{"compound": "cyclo[C(CO)CCHCHCH] adsorbed on Pt(111)", "method": "rev-vdW-DF2", "shortest bond from adsorbate C to surface Pt [Å]": 1.96, "O-C bond length within the adsorbate [Å]": 1.20, "longest C-C bond length within the adsorbate [Å]": 1.50}